Formula & Symmetry & Theory & Remark & Result & lab value \\
\hline
MgGe(BO3)2 & P-31c & HSE06 hybrid DFT & - & calculated smallest direct gap 5.97 eV & - \\
cubic LaLuAl4 & F-43m & r2SCAN meta-GGA & - & G-modulus 45.7 GPa; Young's modulus 114 GPa & - \\
LuCu2BS4 & I-42m & a learned potential & - & energy above this crystal of the lowest-lying other polymorph found in a search (ML potential only, both structures optimized) -4 meV per atom & - \\
monoclinic Rb2CuInBr6 & P2_1 & HSEsol & - & calculated bandgap 2.82 eV & - \\
rhombohedral NiOs2O6 & R3 & r2SCAN+U & - & atomic volume 11.0 A^3/atom & - \\
hexagonal SrAgBi & P6_3/mmc & HSE06 hybrid DFT & - & calculated bandgap 0.00 eV & - \\
rhombohedral MgHgO2 & R-3m & an optimally tuned hybrid (PBE-based) & - & tuned short-range exact-exchange mixing parameter 25.3 %; Wannier spread Ω of the orbital used for tuning 0.93 Å² & - \\
trigonal LiHoO2 & P3m1 & HSE06 hybrid DFT & 4f levels left out & calculated smallest direct gap 6.25 eV & - \\
orthorhombic FeAmO3 & Pnma & r2SCAN+U & - & atomic volume 11.8 A^3/atom & - \\
monoclinic KCoSi2O6 & C2 & r2SCAN meta-GGA & - & atomic volume 15.4 A^3/atom & - \\
NbReO4Cl4 & C2 & r2SCAN+rVV10 & - & formation energy from the elements -1.70 eV/atom & - \\
HgSO4 & C2 & r2SCANh & - & formation energy from the elements -1.11 eV/atom & HgSO4 (orthorhombic, Pmn21): formation enthalpy -704 kJ/mol \\